Calculated properties

TaNb3Pt4Si4 (Pm) | PBEsol | computed Eg: 0.00 eV
Ni2Se3 (R-3c) | HISS | computed Eg: 0.00 eV
Sr2Sn, (001) surface slab, with a thickness of about 10 Å | HISS | computed Eg: 0.47 eV
InAl2Ga3Te3Se3 (Cm) | M08-SO | computed Eg: 3.57 eV
RhAsP (P21/c) | AM05 | computed Eg: 0.60 eV
KNaMg2Bi2 (P4mm) | HSE06 | computed Eg: 0.75 eV
NbNiCuAl (F-43m), (110) face, thickness t = 10.6 Å | PBEsol | computed Eg: 0.00 eV
Ca2LaCu (P4mm) | r2SCAN | computed Eg: 0.00 eV
Ba2SrIn2P4 (C2/m) | HSE06 | computed Eg: 1.14 eV
MnCo3Al4 (P4/mmm), (110) face, thickness t = 10.0 Å | r2SCAN | computed Eg: 0.00 eV
AuZn2Ga, (110) film, about 7 Å thick, with Ag for the outermost Au | r2SCAN | computed Eg: 0.00 eV
Ti2IrGe2 (P4/mnc) | HSE06 | computed Eg: 0.00 eV
Mg4IrCu2, (0001) surface slab, slab thickness of about 14 Å, surface indexed in the ordered cell | HSE06 | computed Eg: 0.00 eV
Hf3Ti2C5 (Immm), (010) surface, 6.8 Å film | PBEsol | computed Eg: 0.00 eV
Ca6ZnAl (I4/mmm), (100) face, thickness t = 10.5 Å | WC | computed Eg: 0.00 eV
InGa4As2Sb3 (R3m) | LDA | computed Eg: 0.00 eV